DFT results

Compound & System & Functional & Remark & Result \\
\hline
SiO2/GaN (polar faces) & Ga atom (bonded to 3 N at 1.86 to 1.91 Å; 1.3 Å from the defect's centre; 1.0 Å into the GaN from the interface at the Ga face (0001) of GaN) at a Ga dangling bond (backed by three N) with added Cl (charge +2; 0.1 Å into the amorphous SiO2 from the interface at the Ga face (0001) of GaN) in a stack & r²SCAN ΔSCF on HSE06 geometries & atoms' shifts narrowly missed their lab check; one small model of the interface; the passivant doesn't stay bonded at the defect; the defect has rebonded away from its first site & ΔEB(Ga 2p) relative to the same atom in the defect-free system 2.24 eV \\
amorphous In-Ga-Zn oxide (In:Ga:Zn = 1:4:1) & Ga atom (neighbours O at 1.93, 1.98, 2.00, 2.08 and 2.18 Å; H at 1.63 Å; nearest metal In at 3.12 Å; 1.63 Å from the defect) at interstitial H (charge -1; as H on metal; nearest metals Ga at 1.6 Å, Ga at 1.6 Å, Ga at 2.5 Å, Ga at 3.1 Å and Ga at 3.3 Å) & r²SCAN ΔSCF & not checked against measurements; a learned potential made the glass; usually not the lowest form at this charge; includes a lasting rearrangement of the glass; without the cell's charged background, about 0.2 eV higher per unit of positive charge & ΔBE(Ga 2p) relative to the Ga mean in the defect-free film -0.18 eV \\
a-InGaZnO (In:Ga:Zn = 2:3:1) & Ga atom (with a share of the trapped electrons; neighbours O at 1.86, 1.88 and 1.94 Å; nearest metal In at 3.07 Å; 1.67 Å from the defect) at an O vacancy (charge 0; the missing O was bonded to 2 In and 2 Ga; nearest metals Ga at 1.7 Å, In at 1.9 Å, Ga at 2.6 Å, In at 2.7 Å and Ga at 3.6 Å) & LAK ΔSCF on r²SCAN geometries & not checked against measurements; a learned potential made the glass & ΔBE(Ga 2p) relative to the Ga mean in the defect-free film -1.11 eV \\